Calculated properties

According to r2SCAN+rVV10//rev-vdW-DF2, MoF5 adsorbed on Mo(321) (remark: the same calculation in rev-vdW-DF2 missed its lab check on binding energies; some starts fell apart, so it may be short-lived) has a harmonic-oscillator adsorption free energy at 10 Pa, 200 °C of -3.77 eV, a harmonic-oscillator adsorption free energy at 10 Pa, 300 °C of -3.48 eV and a harmonic-oscillator adsorption free energy at 10 Pa, 400 °C of -3.18 eV. At the rev-vdW-DF2 level, adsorbed AlH<sub>2</sub>I on Al-terminated Al<sub>3</sub>Ta(110) (remark: this method missed its lab check on binding energies) shows a harmonic-oscillator adsorption free energy at 10 Pa, 200 °C of -0.91 eV, a harmonic-oscillator adsorption free energy at 10 Pa, 300 °C of -0.64 eV and a harmonic-oscillator adsorption free energy at 10 Pa, 400 °C of -0.37 eV. At the r2SCAN+rVV10//rev-vdW-DF2 level, NiF<sub>2</sub> on the Ni/Si-terminated NiSi(010) surface (b < a < c setting) (remark: the same calculation in rev-vdW-DF2 missed its lab check on binding energies; some starts fell apart, so it may be short-lived) shows a harmonic-oscillator adsorption free energy at 10 Pa, 200 °C of -1.89 eV, a harmonic-oscillator adsorption free energy at 10 Pa, 300 °C of -1.64 eV and a harmonic-oscillator adsorption free energy at 10 Pa, 400 °C of -1.38 eV. According to r2SCAN+rVV10//rev-vdW-DF2, adsorbed SiI<sub>3</sub>CH<sub>2</sub>CHCH<sub>2</sub> on Si-terminated CoSi<sub>2</sub>(111) (remark: the same calculation in rev-vdW-DF2 missed its lab check on binding energies) has a harmonic-oscillator adsorption free energy at 10 Pa, 200 °C of 0.34 eV, a harmonic-oscillator adsorption free energy at 10 Pa, 300 °C of 0.66 eV and a harmonic-oscillator adsorption free energy at 10 Pa, 400 °C of 0.99 eV. At the rev-vdW-DF2 level, cyclo[CH<sub>2</sub>CH<sub>2</sub>CH<sub>2</sub>CH<sub>2</sub>CH<sub>2</sub>] on the Si termination of tetragonal MoSi<sub>2</sub>(112) (remark: this method missed its lab check on binding energies) shows a harmonic-oscillator adsorption free energy at 10 Pa, 200 °C of 0.72 eV, a harmonic-oscillator adsorption free energy at 10 Pa, 300 °C of 0.94 eV and a harmonic-oscillator adsorption free energy at 10 Pa, 400 °C of 1.17 eV. According to r2SCAN+rVV10//rev-vdW-DF2, adsorbed AlBr<sub>2</sub>I on Al-terminated Al<sub>3</sub>Ti(110) (remark: the same calculation in rev-vdW-DF2 missed its lab check on binding energies) has a harmonic-oscillator adsorption free energy at 10 Pa, 200 °C of -0.98 eV, a harmonic-oscillator adsorption free energy at 10 Pa, 300 °C of -0.71 eV and a harmonic-oscillator adsorption free energy at 10 Pa, 400 °C of -0.44 eV. According to rev-vdW-DF2, cyclo[C(CCH<sub>2</sub>)CHCHCHCH] on Ru/Si-terminated RuSi(110) in the CsCl structure type (remark: this method missed its lab check on binding energies) has a harmonic-oscillator adsorption free energy at 10 Pa, 200 °C of -1.03 eV, a harmonic-oscillator adsorption free energy at 10 Pa, 300 °C of -0.71 eV and a harmonic-oscillator adsorption free energy at 10 Pa, 400 °C of -0.38 eV. According to optB88-vdW//rev-vdW-DF2, Si-terminated IrSi(011) slab (axes b < a < c) carrying adsorbed CH<sub>3</sub>CH<sub>2</sub>CH<sub>3</sub> (remark: the same calculation in rev-vdW-DF2 missed its lab check on binding energies) has a harmonic-oscillator adsorption free energy at 10 Pa, 200 °C of 0.64 eV, a harmonic-oscillator adsorption free energy at 10 Pa, 300 °C of 0.86 eV and a harmonic-oscillator adsorption free energy at 10 Pa, 400 °C of 1.06 eV. According to rev-vdW-DF2, AlH2(iPr-amd) adsorbed on Al/Ni-terminated NiAl(110) (iPr-amd: N,N'-diisopropylacetamidinate) (remark: this method missed its lab check on binding energies) has a harmonic-oscillator adsorption free energy at 10 Pa, 200 °C of -0.86 eV, a harmonic-oscillator adsorption free energy at 10 Pa, 300 °C of -0.57 eV and a harmonic-oscillator adsorption free energy at 10 Pa, 400 °C of -0.29 eV. At the optB88-vdW//rev-vdW-DF2 level, Al(EtCp)I2 adsorbed on Al/Co-terminated CoAl(110) (remark: the same calculation in rev-vdW-DF2 missed its lab check on binding energies; a bond is so stretched that an adsorbate may be little more than its pieces; some starts fell apart, so it may be short-lived) shows a harmonic-oscillator adsorption free energy at 10 Pa, 200 °C of -2.34 eV, a harmonic-oscillator adsorption free energy at 10 Pa, 300 °C of -2.02 eV and a harmonic-oscillator adsorption free energy at 10 Pa, 400 °C of -1.70 eV. According to rev-vdW-DF2, AlCpCl2 adsorbed on Al/Ir-terminated IrAl(110) (remark: this method missed its lab check on binding energies) has a harmonic-oscillator adsorption free energy at 10 Pa, 200 °C of -1.64 eV, a harmonic-oscillator adsorption free energy at 10 Pa, 300 °C of -1.33 eV and a harmonic-oscillator adsorption free energy at 10 Pa, 400 °C of -1.02 eV. According to optB88-vdW//rev-vdW-DF2, C<sub>2</sub>H<sub>2</sub> adsorbate on Ni-terminated δ-Ni<sub>2</sub>Si(100) (lattice axes b < a < c) (remark: the same calculation in rev-vdW-DF2 missed its lab check on binding energies) has a harmonic-oscillator adsorption free energy at 10 Pa, 200 °C of -0.69 eV, a harmonic-oscillator adsorption free energy at 10 Pa, 300 °C of -0.42 eV and a harmonic-oscillator adsorption free energy at 10 Pa, 400 °C of -0.16 eV. At the rev-vdW-DF2 level, adsorbed Cl atom on Rh(211) (remark: this method missed its lab check on binding energies) shows a harmonic-oscillator adsorption free energy at 10 Pa, 200 °C of -2.89 eV, a harmonic-oscillator adsorption free energy at 10 Pa, 300 °C of -2.69 eV and a harmonic-oscillator adsorption free energy at 10 Pa, 400 °C of -2.48 eV. According to rev-vdW-DF2, Si<sub>2</sub>Cl<sub>6</sub>* on Si/Ti-terminated Ti<sub>5</sub>Si<sub>3</sub>(0001) (remark: this method missed its lab check on binding energies; the program warned about an electronic state; some starts fell apart, so it may be short-lived) has a harmonic-oscillator adsorption free energy at 10 Pa, 200 °C of 0.19 eV, a harmonic-oscillator adsorption free energy at 10 Pa, 300 °C of 0.46 eV and a harmonic-oscillator adsorption free energy at 10 Pa, 400 °C of 0.72 eV. At the rev-vdW-DF2 level, SiO adsorbed on Si-terminated tetragonal WSi2(112) (remark: this method missed its lab check on binding energies) shows a harmonic-oscillator adsorption free energy at 10 Pa, 200 °C of -1.23 eV, a harmonic-oscillator adsorption free energy at 10 Pa, 300 °C of -0.98 eV and a harmonic-oscillator adsorption free energy at 10 Pa, 400 °C of -0.74 eV. At the rev-vdW-DF2 level, SiHI<sub>3</sub>/C49-TiSi<sub>2</sub>(021) (Si-terminated, a < c < b) (remark: this method missed its lab check on binding energies) shows a harmonic-oscillator adsorption free energy at 10 Pa, 200 °C of 0.67 eV, a harmonic-oscillator adsorption free energy at 10 Pa, 300 °C of 0.93 eV and a harmonic-oscillator adsorption free energy at 10 Pa, 400 °C of 1.19 eV. At the RPBE//rev-vdW-DF2 level, ZnCl<sub>2</sub>/Ru(0001) (remark: the same calculation in rev-vdW-DF2 missed its lab check on binding energies; some starts fell apart, so it may be short-lived) shows a harmonic-oscillator adsorption free energy at 10 Pa, 200 °C of 0.32 eV, a harmonic-oscillator adsorption free energy at 10 Pa, 300 °C of 0.54 eV and a harmonic-oscillator adsorption free energy at 10 Pa, 400 °C of 0.76 eV. At the rev-vdW-DF2 level, NbCp(CO)4 adsorbed on Si-terminated NbSi2(10-12) (remark: this method missed its lab check on binding energies; some starts fell apart, so it may be short-lived) shows a harmonic-oscillator adsorption free energy at 10 Pa, 200 °C of -0.06 eV, a harmonic-oscillator adsorption free energy at 10 Pa, 300 °C of 0.25 eV and a harmonic-oscillator adsorption free energy at 10 Pa, 400 °C of 0.57 eV. At the r2SCAN+rVV10//rev-vdW-DF2 level, Al(CH<sub>3</sub>)ClI adsorbed on the Al-terminated (110) surface of γ-TiAl (remark: the same calculation in rev-vdW-DF2 missed its lab check on binding energies; some starts fell apart, so it may be short-lived; the slab's lower magnetic state isn't used) shows a harmonic-oscillator adsorption free energy at 10 Pa, 200 °C of -0.58 eV, a harmonic-oscillator adsorption free energy at 10 Pa, 300 °C of -0.30 eV and a harmonic-oscillator adsorption free energy at 10 Pa, 400 °C of -0.03 eV. At the rev-vdW-DF2 level, C2H4 adsorbed on Al-terminated RuAl(100) (remark: this method missed its lab check on binding energies) shows a harmonic-oscillator adsorption free energy at 10 Pa, 200 °C of 0.25 eV, a harmonic-oscillator adsorption free energy at 10 Pa, 300 °C of 0.50 eV and a harmonic-oscillator adsorption free energy at 10 Pa, 400 °C of 0.74 eV. According to optB88-vdW//rev-vdW-DF2, CH<sub>3</sub>C(CH<sub>3</sub>)O/Ni(111) (remark: the same calculation in rev-vdW-DF2 missed its lab check on binding energies) has a harmonic-oscillator adsorption free energy at 10 Pa, 200 °C of 0.55 eV, a harmonic-oscillator adsorption free energy at 10 Pa, 300 °C of 0.83 eV and a harmonic-oscillator adsorption free energy at 10 Pa, 400 °C of 1.11 eV. At the r2SCAN+rVV10//rev-vdW-DF2 level, Br* on Si-terminated Mo<sub>3</sub>Si(110) (* = surface-bound atom) (remark: the same calculation in rev-vdW-DF2 missed its lab check on binding energies) shows a harmonic-oscillator adsorption free energy at 10 Pa, 200 °C of -1.99 eV, a harmonic-oscillator adsorption free energy at 10 Pa, 300 °C of -1.79 eV and a harmonic-oscillator adsorption free energy at 10 Pa, 400 °C of -1.59 eV. According to optB88-vdW//rev-vdW-DF2, CH<sub>2</sub>CHOH/W(110) (remark: the same calculation in rev-vdW-DF2 missed its lab check on binding energies) has a harmonic-oscillator adsorption free energy at 10 Pa, 200 °C of -0.55 eV, a harmonic-oscillator adsorption free energy at 10 Pa, 300 °C of -0.27 eV and a harmonic-oscillator adsorption free energy at 10 Pa, 400 °C of 0.01 eV. According to r2SCAN+rVV10//rev-vdW-DF2, Rh(C2H4)2Cp adsorbed on Al/Rh-terminated RhAl(110) (remark: the same calculation in rev-vdW-DF2 missed its lab check on binding energies) has a harmonic-oscillator adsorption free energy at 10 Pa, 200 °C of 0.38 eV, a harmonic-oscillator adsorption free energy at 10 Pa, 300 °C of 0.64 eV and a harmonic-oscillator adsorption free energy at 10 Pa, 400 °C of 0.91 eV.